First-principles data

AuPb2 on 4H-SiC(0001) / r²SCAN / interface energy E$_{int}$ 1.71 J m⁻²
PtGa$_2$ in contact with CdZnTe$_2$(001) / r²SCAN / interface energy E$_{int}$ 0.78 J m⁻²
Yb$_3$Si$_5$ in contact with Ga$_2$AsP(001) / r²SCAN / interface energy E$_{int}$ -0.14 J m⁻²
MoN in contact with β-Ga$_2$O$_3$(010) / r²SCAN / interface energy E$_{int}$ 0.89 J m⁻²
RhTe$_2$ in contact with 3C-SiC(001) / r²SCAN / interface energy E$_{int}$ 1.55 J m⁻²
VSn2 on ZnO(0001) / r²SCAN / interface energy E$_{int}$ -0.97 J m⁻²
TaN in contact with GaSb(001) / r²SCAN / interface energy E$_{int}$ 1.06 J m⁻²
Ni$_2$In in contact with InGaP$_2$(110) / r²SCAN / interface energy E$_{int}$ 0.35 J m⁻²
Lu$_3$Si$_5$ in contact with ZnO(000-1) / r²SCAN / interface energy E$_{int}$ -4.45 J m⁻²
Lu in contact with β-Ga$_2$O$_3$(010) / r²SCAN / interface energy E$_{int}$ -5.73 J m⁻²
Hf on AlGaSb2(001) / r²SCAN / interface energy E$_{int}$ 0.16 J m⁻²
PtSn$_4$ in contact with InGaAs$_2$(001) / r²SCAN / interface energy E$_{int}$ 0.72 J m⁻²